Simulation summary

The hydrogen–scandium complex (H_i–Sc_Hf) in monoclinic HfO2 (space group P21/c) (charge +1, spin 1/2, about C1 symmetry, nucleus: Hf with 7 O at 2.02 to 2.26 Å, 2.15 Å from the atom with the most spin) was studied in DD-PBE0 on HSE06 geometries (remark: the isotropic part lacks core polarization), where its ¹⁷⁷Hf isotropic hyperfine parameter a_iso equals -19.0 MHz and its axial part (A∥ − A_iso)/2 of the ¹⁷⁷Hf hyperfine tensor equals -0.71 MHz.